crystal & symmetry & case & functional & lowest optical phonon at the zone centre (negative if imaginary) [cm⁻¹] \\
\hline
Cd3SnSe4 & No. 121 & uniaxially strained by -1% along [100] & DFT-PBEsol & 31.00 \\